## OH-functionalized amorphous SiO₂ (4.1 groups/nm²), reaction O-H* + O-La(C5H5)2* → (O)2La(C5H5)* + CpH (later ligand exchange; following O-H* + LaCp3 → O-La(C5H5)2* + CpH; the grafted La is bonded to one O and two OH of the surface), 1.45 nm² cell
RPBE//r2SCAN+rVV10 results
remark: r2SCAN+rVV10 missed its lab check on barriers; a higher saddle may lie on the way; one patch of a glass that a learned potential made
activation energy: 0.73 eV
reverse barrier height measured from the adsorbed product state: 0.94 eV
overall ΔE‡ including the desorption step (greatest rise from any state to any that follows it): 0.73 eV